Calculated properties

When Tl2TiBr2F4 (I4/mmm) is calculated with DFT (r2SCAN), the hole effective mass in the ab plane is 0.50 m0 and the hole effective mass along c is 7.9 m0.
We ran DFT (r2SCAN) on AgBi2O4 (P4/ncc) and found that its hole effective mass in the ab plane is 5.4 m0 and its hole effective mass along c is 4.3 m0.
When Rb2KZnBr5 (I4/mcm) is calculated with r2SCAN+rVV10, the hole effective mass in the ab plane is 3.7 m0 and the hole effective mass along c is 4.7 m0.
When KBrCl3 (P1) is calculated with r2SCAN+rVV10, the m_h* (3° from a) is 1.6 m0, the m_h* (7° from b) is 14 m0 and the hole effective mass m_h* normal to the (001) plane is 33 m0.
We ran r2SCAN+rVV10 on ordered Mg0.2Hg0.8S (P3m1) and found that its hole effective mass in the ab plane is 0.72 m0.
When C28H30N4O2S2 (P-1) is calculated with r2SCAN+rVV10, the effective mass of holes at 17° to the ab-plane normal is 1.2 m0 and the m_h* (17° from a) is 13 m0.
When Sr2Bi4Ti5O18 (P1) is calculated with DFT (r2SCAN), the hole effective mass at 16° from [1−10] is 2.8 m0 and the hole effective mass at 15° from [110] is 3.4 m0.
When SnGe2O4 (P42/mbc) is calculated with DFT (r2SCAN), the hole effective mass in the ab plane is 1.5 m0 and the hole effective mass along c is 1.2 m0.
We ran r2SCAN+rVV10 on C12H20Cl2N2O2Pd (P21) and found that its hole effective mass along a is 7.3 m0.
When NaCrTi2O6 (C2/c) is calculated with r2SCAN+U, the valence-band hole effective mass at an angle of 2° to c is 12 m0.
We ran r2SCAN+rVV10 on Cs2TiI5Br (I4mm) and found that its hole effective mass in the ab plane is 0.85 m0 and its hole effective mass along c is 2.1 m0.
We ran r2SCAN+rVV10 on CaAl2Se4 (I422) and found that its hole effective mass in the ab plane is 0.68 m0 and its hole effective mass along c is 1.8 m0.
We ran DFT (r2SCAN) on IrSi3As2 (P1) and found that its hole effective mass at 21° from [111] is 0.37 m0, its hole effective mass at 14° from [1−1−1] is 0.58 m0 and its hole effective mass at 24° from [01−1] is 0.76 m0.
We ran r2SCAN+U on MgCo3MnO8 (C2) and found that its m_h* (7° from a) is 3.7 m0, its b-axis hole effective mass is 4.0 m0 and its effective mass of holes at 7° to the ab-plane normal is 5.4 m0.
We ran DFT (r2SCAN) on Am3CmV4O16 (C222) and found that its hole effective mass along a is 14 m0.
We ran r2SCAN+rVV10 on C4H6CuO6 (P21/c) and found that its b-axis hole effective mass is 8.5 m0, its valence-band hole effective mass at an angle of 4° to c is 14 m0 and its hole effective mass at 4° from the normal to the bc plane is 45 m0.
We ran r2SCAN+rVV10 on Hg2ZnTe3 (Cc) and found that its hole effective mass at 4° from the normal to the bc plane is 0.39 m0 and its effective mass of holes in the plane normal to that direction is 0.58 m0.
When W3MoTe4Se4 (P-6m2) is calculated with r2SCAN+rVV10, the hole effective mass in the ab plane is 0.55 m0 and the hole effective mass along c is 7.9 m0.
When CuC10N3H9Cl2 (C2) is calculated with r2SCAN+rVV10, the hole effective mass at 14° from [101] is 2.9 m0, the b-axis hole effective mass is 9.6 m0 and the valence-band hole effective mass at an angle of 30° to c is 27 m0.
We ran r2SCAN+rVV10 on C22H36N4O12 (P-1) and found that its m_h* along [1−10] is 2.7 m0 and its hole effective mass at 17° from [110] is 43 m0.
We ran DFT (r2SCAN) on SrAg2SiSe2S2 (C2) and found that its valence-band hole effective mass at an angle of 2° to c is 0.31 m0, its b-axis hole effective mass is 0.37 m0 and its hole effective mass at 2° from the normal to the bc plane is 0.71 m0.
When RbTlMgCl4 (P21/m) is calculated with r2SCAN+rVV10, the m_h* (7° from a) is 0.97 m0, the b-axis hole effective mass is 6.8 m0 and the effective mass of holes at 7° to the ab-plane normal is 8.2 m0.
When Tl2B2Se7 (C2/c) is calculated with r2SCAN+rVV10, the hole effective mass at 3° from [10−1] is 0.60 m0, the b-axis hole effective mass is 1.0 m0 and the hole effective mass at 19° from [101] is 2.6 m0.
We ran DFT (r2SCAN) on Sr2ZnRhO6 (R-3) and found that its hole effective mass in the ab plane is 2.5 m0 and its hole effective mass along c is 2.0 m0.